amorphous gallium zinc oxide with an atomic Ga:Zn ratio of 5:1, 102 O atoms, quenched, defect-free, sample ID 6 by LAK on r2SCAN geometries (remark: such values missed their lab check; a learned potential made the glass) -> all-site mean magnitude of C_Q (e²qQ/h) for ¹⁷O 4.82 MHz, ⟨abs(C_Q)⟩ of ¹⁷O over the 93 sites with 3 metal–O bonds each 4.95 MHz, ⟨abs(C_Q)⟩ of ¹⁷O over the 8 sites with 4 metal–O bonds each 3.17 MHz
amorphous gallium zinc oxide with an atomic Ga:Zn ratio of 2:1, 96 O atoms, quenched, defect-free, sample ID 6 by LAK on r2SCAN geometries (remark: such values missed their lab check; a learned potential made the glass) -> all-site mean magnitude of C_Q (e²qQ/h) for ¹⁷O 4.50 MHz, ⟨abs(C_Q)⟩ of ¹⁷O over the 80 sites with 3 metal–O bonds each 4.83 MHz, ⟨abs(C_Q)⟩ of ¹⁷O over the 14 sites with 4 metal–O bonds each 2.66 MHz
amorphous In-Ga oxide (In:Ga = 1:1), defect-free by r2SCAN with semicore states (remark: such values missed their lab check; a learned potential made the glass) -> mean absolute ¹⁷O quadrupolar coupling constant C_Q averaged over 8 quenched samples 4.19 MHz, mean absolute ¹⁷O quadrupolar coupling constant C_Q (minimum of 8 quenched samples) 3.92 MHz, highest per-sample mean magnitude of the ¹⁷O nuclear quadrupole coupling constant C_Q across 8 quenched samples 4.43 MHz, sample-to-sample 1σ of the mean ¹⁷O quadrupolar coupling strength C_Q, 8 quenched samples 0.18 MHz, gallium-71 mean absolute C_Q (average of 8 quenched samples) 18.0 MHz, gallium-71 mean absolute C_Q (min of 8 quenched samples) 16.6 MHz